Simulation summary

Compound & Symmetry & System & Theory & Remark & Result \\
\hline
wurtzite AlN & P63mc & Cr migration by the interstitial mechanism, path: the lowest for long-range travel within one plane, charge 0 & HSE06 & a change of spin could lower the barrier; not checked against measurements & migration barrier 0.94 eV; migration volume (positive if pressure raises the barrier) 9.7 Å³ \\
ordered Hf$_{0.5}$Zr$_{0.5}$O$_{2}$ & Pc, monoclinic & Cu$_{i}$ diffusion, an ordered alloy, path: the lowest for long-range travel along one line, charge +2 & HSE06 & not checked against measurements & migration barrier 2.06 eV \\
diffusion of the Al self-interstitial along the coincidence interface of Al3Sc(111) with Ta-terminated WC-type TaN(0001) & - & matched at 1:4 surface cells, rotated by 0°, TaN strained by -1.6% and -1.6% & r2SCAN & this method missed its lab check; an idealized interface & migration barrier (along [10-1]) 0.35 eV; migration barrier (along [-12-1]) 0.35 eV; migration barrier in the easiest direction minus the bulk's 0.28 eV; migration barrier in the easiest direction minus the bulk's, plus the segregation energy -0.77 eV \\
NiSi & Pnma, orthorhombic & vacancy-mediated Ti diffusion, on Ni's site, paired with a vacancy of Ni, axes b < a < c & r2SCAN & not checked against measurements; an upper bound; activation energies built on it missed their lab check & migration barrier (along [010]) 2.13 eV; upper bound on the migration barrier (in all three dimensions) 2.70 eV; top of the highest hop in which the guest moves (above the lowest guest-vacancy pair) 0.88 eV \\